DFT results

r²SCAN+rVV10 run on chalcopyrite TlCuSe₂ finished: bulk modulus = 58 GPa
r2SCAN meta-GGA run on CrTiTaO6 (space group P42nm) finished: shear modulus = 110 GPa, Young's modulus = 285 GPa
r2SCAN meta-GGA run on orthorhombic Co₆Al₅Ge (space group Cmmm, #65) finished: bulk modulus = 186 GPa
HSE06 with spin-orbit coupling where it matters, at 300 K run on tetragonal ZnBeTe₂ (space group P-4m2, #115) finished: density-of-states mass of the holes in HSE06 = 0.37 mₑ
HSE06+D3 run on tetragonal LiAgIn₂Te₄ (space group I-4, #82) finished: magnetic moment = 0.00 μB/atom
r²SCAN+rVV10 run on rhombohedral Y₂Te₂Se (space group R-3m, #166) finished: magnetic moment = 0.00 μB/atom
r²SCAN+rVV10 run on Si15AsF64 (space group P-43m), (100) surface finished: surface energy = 0.08 J/m2
r2SCAN meta-GGA run on AcAu (space group Cmcm), no spin finished: density = 11.49 g/cm³, cohesive energy = 4.37 eV/atom, states at Fermi level = 0.606 per eV per atom
r2SCAN meta-GGA run on Hf15VO32 (space group Cm), (20-1) surface (remark: may be polar) finished: surface energy = 1.41 J/m2
r²SCAN, with faces that a learned potential relaxed and DFT didn't run on hexagonal Hf₂Ni₃Si (space group P6₃/mmc, #194) finished: formation energy of a 5 nm particle, from slabs that a learned potential relaxed and DFT didn't = -0.403 eV per atom
r2SCAN meta-GGA run on orthorhombic CaZn₂Ga (space group Pnma, #62) finished: volume = 18.8 Å³/atom
HSE06 hybrid DFT run on Mg4ZnO5 (space group C2/m) finished: computed least direct gap = 5.83 eV
r²SCAN+rVV10 run on cubic antiperovskite Na₃OCl finished: magnetic moment = 0.00 μB/atom
r²SCAN+rVV10 run on rhombohedral Ti₂AsPo₂ (space group R-3m, #166) finished: bulk modulus = 45 GPa
r2SCAN meta-GGA run on hexagonal Ru₇B₃ (space group P6₃mc, #186), Oᵢ finished: binding energy of one added O atom = -0.73 eV, volume that one added O atom takes up = 11.0 Å³, change of the cell's net moment with one O atom added = 0.00 μB
r2SCAN meta-GGA run on cubic Zr₇RhPd₁₆Ga₈ (space group Fm-3m, #225), spin polarisation off finished: formation energy = -0.68 eV/atom
r²SCAN+rVV10 run on warwickite MgGaO(BO₃) finished: shear modulus = 83 GPa, Young's modulus = 214 GPa
r2SCAN meta-GGA run on (131)-oriented monoclinic Sc₆GeTe₅ surface (space group C2/m, #12) finished: work function = 3.43 eV
r2SCAN meta-GGA run on Co4Al3Si (space group P4/mmm) finished: shear modulus = 123 GPa, Young's modulus = 308 GPa
r2SCAN meta-GGA run on (-111)-oriented triclinic Ga₇MoSi₈O₂₈ surface (space group P1, #1) (remark: may be polar) finished: surface energy = 1.20 J/m2
r²SCAN+rVV10 run on GaTe (space group I4/mmm) finished: density = 6.62 g/cm³, energy above competing phases = 215 meV/atom, cohesive energy = 2.97 eV/atom, states at Fermi level = 0.28 per eV per atom [experiment: GaTe (monoclinic, C2/m): density = 5.44 g/cm³]
r2SCAN meta-GGA run on MgTa2N4 (space group Cmcm) finished: formation energy = -1.21 eV/atom
r2SCAN meta-GGA run on orthorhombic Zr₃PbO (space group Cmcm, #63) finished: magnetic moment = 0.00 μB/atom
r2SCAN meta-GGA run on (015)-oriented orthorhombic FeNi₂ surface (space group Immm, #71) finished: work function = 4.56 eV
r²SCAN+U run on trirutile CoTa₂O₆ finished: formation energy = -2.81 eV/atom
GGA-PBEsol run on (20-21)-oriented Hf₂SnN MAX phase surface (space group P6₃/mmc, #194) finished: surface energy = 1.55 J/m2
DD-RSH-CAM run on protoenstatite (MgSiO₃) finished: computed excess of the least direct gap over the band gap by DD-RSH-CAM = 0.00 eV
r2SCAN meta-GGA run on monoclinic Ni₅Ge₃ (space group C2/c, #15), Bᵢ finished: binding energy of one added B atom = -1.14 eV, volume that one added B atom takes up = 11.0 Å³, change of the cell's net moment with one B atom added = 0.00 μB
r²SCAN+rVV10 run on trigonal Bi₂In₂Se₅ (space group P-3m1, #164), neutral Va_Se finished: change of the net moment by a vacancy = 0.00 μB
r²SCANh run on tetragonal Mg₂₈CdZn₂SnO₃₂ (space group I4/mmm, #139) finished: formation energy = -2.71 eV/atom
r2SCAN meta-GGA run on CdPo (space group F-43m) finished: formation energy = -0.37 eV/atom
r2SCAN meta-GGA run on (001)-oriented orthorhombic HfZr₂N₄ surface (space group Cmc2₁, #36) (remark: may be polar) finished: surface energy = 1.74 J/m2